First-principles data

DFT (PBEsol) run on Li9P2N (space group R-3m, rhombohedral), -1.5% (10-10) biaxial strain (remark: doubtful) finished: electron band mass = 0.36 m₀
WC run on HfTiNbN3 (space group P3m1) finished: DOS near E_F (about ±0.4 eV) = 0.412 states/eV per atom
DFT (PBEsol) run on AuAsS (space group Pnma) (remark: doubtful: it includes the strain energy of another functional's geometry) finished: formation energy from the elements = 0.06 eV atom⁻¹
DFT (PBE) run on PtNiGeSi (space group Pm, monoclinic), external pressure of 5 GPa finished: average volume per atom = 14.1 Å3/atom
DFT (r2SCAN) run on Al2PAs (space group P3m1), -2% biaxial strain in the (0001) plane finished: average volume per atom = 21.0 Å3/atom
PBE+D3(BJ)-ATM+SOC run on Nb (space group Im-3m) finished: incompressibility = 183 GPa; vs observed: bulk modulus = 171 GPa (bcc)
rev-vdW-DF2 run on CaCuP (space group P63/mmc), on the lattice of SrCuP finished: DOS near E_F (about ±0.2 eV) = 0.125 states/eV per atom
PET-OMat-S (machine-learned potential) run on MnCu7Sb4 (space group Amm2, orthorhombic) finished: G_VRH = 35.59 GPa, Hill-averaged Young's modulus = 94.71 GPa
GFN1-xTB (tight binding) run on ordered W0.5Mo0.5S2, two-dimensional (2D) nanosheet, uniaxial strain of +1.5% in the sheet plane, transverse to the shortest primitive vector finished: electron band mass = 0.47 m₀
DFT (PBEsol) run on PbSiGe2 (space group P-4m2), -1.2% uniaxial strain along [100] finished: total energy per atom referenced to zero strain = 0.930 meV per atom, uniaxial tensile stress (negative in compression) = -0.944 GPa
DFT (r2SCAN) run on rock-salt CsH (space group Fm-3m, cubic) finished: incompressibility = 10 GPa; vs observed: bulk modulus = 8 GPa (NaCl structure)
DFT (r2SCAN) run on SnScSbSe4, two-dimensional (2D) nanosheet (remark: doubtful) finished: ionization potential = 5.07 eV
GFN1-xTB (tight binding) run on ordered W0.75Mo0.25S2 (space group Imm2, orthorhombic), -1% (010) biaxial strain finished: harmonic average of the effective mass of holes over crystal directions = 1.039 m₀
revPBE run on Ni3AuCu2Sn2 (space group Pm, monoclinic), -2.4% (001) biaxial strain finished: average volume per atom = 15.0 Å3/atom
MACE-MPA-0 (machine-learned potential) run on Ti2ZrC3 (space group I4/mmm, tetragonal) finished: formation energy from the elements = -0.80 eV atom⁻¹
PBE+D3(BJ) run on zinc-blende AlAs (space group F-43m, cubic), external pressure of 6 GPa finished: average ε_∞ = 9.068; vs observed: AlAs (F-43m) at ambient pressure: electronic permittivity = 8.16 (300 K)
DFT-LDA run on HgBr2 (space group P42/nmc), -2% biaxial strain in the (001) plane finished: computed direct band gap = 1.106 eV; vs observed: unstrained HgBr2 (Cmc21): band gap = 3.5 eV
RPBE run on IrAl2 (space group P4/mmm), +1.5% uniaxial strain along [110], other dimensions held finished: wavenumber of the lowest-lying optical phonon at the Brillouin zone centre (negative if imaginary) = 176.7 cm^-1
HSE06@PBE run on ordered Cd0.75Zn0.25Se (space group P3m1, trigonal), sheared by +3% between the [11-20] and [1-100] axes finished: computed direct band gap = 1.298 eV
DFT (PBEsol) run on Mg4ZnCdO6 (space group Pm, monoclinic), +1% biaxial (001) strain at constant perpendicular cell length finished: total energy per atom referenced to zero strain = 2.337 meV per atom, half-trace of the in-plane stress tensor (compression negative) = 3.670 GPa
r2SCAN+D3(BJ) run on ordered Ga0.5Al0.5Sb (space group Cm, monoclinic) finished: formation energy from the elements = -0.20 eV atom⁻¹
DFT (PBE) run on Fe2CoNi (space group P4/mmm), -0.5% biaxial strain in the (001) plane finished: average volume per atom = 11.5 Å3/atom
DFT (PBEsol) run on SbFeO2F2 (space group C2/c, monoclinic) (remark: doubtful) finished: electron band mass = 6.29 m₀
rVV10 run on Bi2In2As3Br3, two-dimensional (2D) nanosheet (remark: doubtful) finished: EA = 5.22 eV